First-principles data

1. NiPtAl2 in I-4m2, tetragonal: r²SCAN DOS near E_F (about ±0.2 eV) 0.227 states/eV per atom, average electron speed at the Fermi level 8.131 10⁵ m/s
2. Pt4GeSi in P4/mmm: MS0 DOS near E_F (about ±0.2 eV) 0.262 states/eV per atom
3. SrCaPt3Zn in R3m, rhombohedral, at 5 GPa: rMS-RPBEl DOS near E_F (about ±0.2 eV) 0.275 states/eV per atom
4. Mg6ZrSn in Amm2, orthorhombic: r²SCAN (remark: doubtful) DOS near E_F (about ±0.2 eV) 0.565 states/eV per atom
5. HfCo2In in Fm-3m, cubic: DFT-LDA DOS near E_F (about ±0.2 eV) 0.621 states/eV per atom, average electron speed at the Fermi level 3.007 10⁵ m/s, DOS spin polarization near E_F 24.14 %, highest spin moment of any atom 0.512 μB
6. Mn4TlAl in Cmmm, orthorhombic: HSEsol DOS near E_F (about ±0.2 eV) 0.470 states/eV per atom
7. Si7C in Amm2, orthorhombic, +3.38% shear strain between [100] and [001]: LAK DOS near E_F (about ±0.2 eV) 0.033 states/eV per atom
8. YNi4Si in Cmmm, orthorhombic: optB88-vdW DOS near E_F (about ±0.2 eV) 0.592 states/eV per atom
9. InGa3AsSb3 in Cm, monoclinic, at 1.5 GPa: HISS+SOC DOS near E_F (about ±0.2 eV) 0.331 states/eV per atom
10. CaCo2SiSb in I4mm, tetragonal, +2.4% biaxial strain in the (001) plane, other dimensions held: GGA-PBEsol DOS near E_F (about ±0.2 eV) 0.761 states/eV per atom, E_strain 13.56 meV per atom, mean in-plane stress σ_∥ (positive = tensile) 5.015 GPa
11. VTi2SiC4 in P3m1, on the lattice of TaTi2SiC4: WC DOS near E_F (about ±0.2 eV) 0.368 states/eV per atom
12. SrAu2Al in R-3m: GGA-PBEsol DOS near E_F (about ±0.2 eV) 0.448 states/eV per atom, average electron speed at the Fermi level 7.511 10⁵ m/s, VRH shear modulus G 26.50 GPa, VRH Young's modulus 69.83 GPa, stiffness matrix element C11 127.8 GPa, stiffness matrix element C12 57.77 GPa
13. HfMo5Ge2 in P-4m2, tetragonal: HSE DOS near E_F (about ±0.2 eV) 0.389 states/eV per atom
14. HfMoSi2C4 in P3m1: r²SCAN-L DOS near E_F (about ±0.2 eV) 0.300 states/eV per atom
15. Pt2Cu2Al in I4/mmm, tetragonal: WC DOS near E_F (about ±0.2 eV) 0.217 states/eV per atom
16. ZrZnAg in P4/nmm, tetragonal: r²SCAN+SOC DOS near E_F (about ±0.2 eV) 0.592 states/eV per atom
17. Mo3C2 in C2/m, monoclinic: r²SCAN DOS near E_F (about ±0.2 eV) 0.526 states/eV per atom
18. La3SnO in Pm-3m, cubic: mTASK DOS near E_F (about ±0.2 eV) 0.849 states/eV per atom
19. TlAlNAs in R3m, rhombohedral: HSE DOS near E_F (about ±0.2 eV) 0.206 states/eV per atom
20. V3Cu2 in I4/mmm: mBEEF DOS near E_F (about ±0.2 eV) 0.714 states/eV per atom
21. Na2SnSTe2 in P3m1, on the lattice of Ag2SnSTe2: r²SCAN+SOC DOS near E_F (about ±0.2 eV) 0.510 states/eV per atom
22. PdRh2Ga3 in P4/mmm, tetragonal: GGA-PBEsol DOS near E_F (about ±0.2 eV) 0.373 states/eV per atom, Drude plasma energy ħω_p averaged over directions 5.067 eV, Drude ħω_p (ab-plane component) 4.535 eV, c-axis unscreened plasma energy 5.990 eV, ρ × λ (directional average) 13.99 10⁻¹⁶ Ω m², ρλ figure of merit for basal-plane transport 16.45 10⁻¹⁶ Ω m²
23. RhCu2Al in I4/mmm, tetragonal: WC DOS near E_F (about ±0.2 eV) 0.494 states/eV per atom, average electron speed at the Fermi level 5.653 10⁵ m/s
24. NaIrF6 in R-3: GGA-PBEsol (remark: doubtful: it relaxed to a cell whose proportions differ from the given one's by over 8%) DOS near E_F (about ±0.2 eV) 0.959 states/eV per atom, DOS spin polarization near E_F -100 %, VRH shear modulus G 5.44 GPa, VRH Young's modulus 11.64 GPa, stiffness matrix element C11 10.43 GPa, stiffness matrix element C12 -3.22 GPa
25. PdAg4Sn in C2/m, monoclinic: r²SCAN DOS near E_F (about ±0.2 eV) 0.298 states/eV per atom
26. K2AuBr2Cl2 in Cmmm, -1.5% biaxial strain in the (001) plane, other dimensions held: optB86b-vdW DOS near E_F (about ±0.2 eV) 0.409 states/eV per atom, E_strain 2.290 meV per atom, mean in-plane stress σ_∥ (positive = tensile) -0.719 GPa
27. Ga3AlN2P2 in P3m1, trigonal, +1.5% uniaxial strain along [11-20], other dimensions held: vdW-DF-C09 DOS near E_F (about ±0.2 eV) 0.088 states/eV per atom
28. Y3NiIn2Al3 in P-62m, hexagonal: HSEsol DOS near E_F (about ±0.2 eV) 0.246 states/eV per atom
29. Nb3Se2Te4 in P3m1, trigonal, at 1 GPa: r²SCAN+rVV10+SOC DOS near E_F (about ±0.2 eV) 0.978 states/eV per atom
30. TiNiPtAl in F-43m, cubic: r²SCAN DOS near E_F (about ±0.2 eV) 0.785 states/eV per atom, average electron speed at the Fermi level 3.178 10⁵ m/s
31. NbFe4 in I4/mmm: rVV10 DOS near E_F (about ±0.2 eV) 0.737 states/eV per atom, DOS spin polarization near E_F 22.53 %, highest spin moment of any atom 2.470 μB
32. NbCo4Ga in F-43m, cubic: GGA-PBEsol DOS near E_F (about ±0.2 eV) 1.163 states/eV per atom, VRH shear modulus G 92.52 GPa, VRH Young's modulus 246.3 GPa, stiffness matrix element C11 341.6 GPa, stiffness matrix element C12 193.1 GPa, stiffness matrix element C44 107.2 GPa